First-principles data

## Mg6ZrO8 (Fm-3m)
HSE06+BSE results
E_b (lowest direct exciton): 1.769 eV
optical gap (lowest bright exciton): 4.623 eV
index of refraction n at a wavelength of 589 nm accounting for electron-hole attraction: 1.842